Computed values

Compound & Symmetry & Case & Functional & Remark & Result \\
\hline
Al$_{3}$Zr & I4/mmm, tetragonal & magnesium substitutional on zirconium, D0₂₃ structure & RPBE + defect scattering theory & not checked against measurements & direction-averaged residual resistivity per atomic percent in the dilute limit 32.2 μΩ cm per at.% \\
Al$_{3}$Ru$_{2}$ & I4/mmm, tetragonal & substitutional C (C_Al) in the off-centre configuration, Wyckoff position 2a of Al & PBEsol + defect scattering theory & not checked against measurements & direction-averaged residual resistivity per atomic percent in the dilute limit 32.3 μΩ cm per at.% \\
Nb & Im$\bar{3}$m, cubic & oxygen interstitial defect & LAK + defect scattering theory & - & residual resistivity per atomic percent in the dilute limit 5.10 μΩ cm per at.% \\
Si$_{2}$Ti & Fddd, orthorhombic & tantalum substitutional on titanium, a shortest, b intermediate, c longest & r²SCAN + defect scattering theory & not checked against measurements & direction-averaged residual resistivity per atomic percent in the dilute limit 1.34 μΩ cm per at.%; specific residual resistivity along the a axis (dilute limit) 1.30 μΩ cm per at.%; b-axis residual resistivity per atomic percent in the dilute limit 1.25 μΩ cm per at.%; Δρ$_{0}$,c per at.% in the dilute limit 1.46 μΩ cm per at.% \\